{"formula": "Rb2Ba6Sb5HO", "sg": "I4/mcm", "xc": "r2SCAN", "E_form [eV atom⁻¹]": -1.29}
{"formula": "RuTaO4", "sg": "C2/m, monoclinic", "xc": "r2SCAN", "E_form [eV atom⁻¹]": -2.14}
{"formula": "AcCdIn2", "sg": "Pnma", "xc": "r2SCAN", "E_form [eV atom⁻¹]": -0.50}
{"formula": "eulytite (Bi4Si3O12)", "xc": "r2SCAN", "E_form [eV atom⁻¹]": -2.18}